{"compound": "zinc-blende Si0.5Ge0.5", "space_group": "F-43m, cubic", "system": "germanium–silicon divacancy (VGe–VSi), chemically ordered alloy, spin-1 defect in charge state -2 with nearly Cs symmetry", "method": "r2SCAN on HSE06 geometries", "net spin on all the Ge atoms [electrons]": 1.24, "net spin on all the Si atoms [electrons]": 0.76}
{"compound": "rutile GeO2", "system": "N–H defect pair (N_O–H_i), q = +1, S = 1/2, approximate Cs symmetry", "method": "r2SCAN on HSE06 geometries", "net spin on all the Ge atoms [electrons]": -0.03, "net spin on all the H atoms [electrons]": 0.00, "net spin on all the N atoms [electrons]": 0.87, "net spin on all the O atoms [electrons]": 0.15}